monoclinic MoTa<sub>2</sub>S<sub>5</sub>Se (Cm), atomically thin sheet, 1-layer / HSE06+D3(BJ) (remark: doubtful: it includes the strain energy of another functional's geometry) / ΔE<sub>f</sub>: -0.97 eV per atom
monoclinic ZnCd<sub>4</sub>SeTe<sub>4</sub> (Cm), neutral missing Cd atom (V<sub>Cd</sub>) (site 2 of 4), 30-atom simulation cell, with respect to the elemental phases / MACE-MPA-0 (machine-learned potential) / energy of formation: 1.46 eV
rhombohedral Pb<sub>2</sub>IrNaO<sub>6</sub> (R3), Pb-site In (In<sub>Pb</sub>) (site 1 of 2), 1/6 substitution / r²SCAN+SOC / ΔE<sub>sub</sub>: -1.55 eV
hexagonal AlZr<sub>4</sub>C<sub>3</sub> (P6<sub>3</sub>/mmc), neutral C self-interstitial (C<sub>i</sub>), periodic cell with 48 atoms / PBEsol / electronic DOS in a window of about ±0.4 eV centered on the Fermi energy: 0.270 states/eV per atom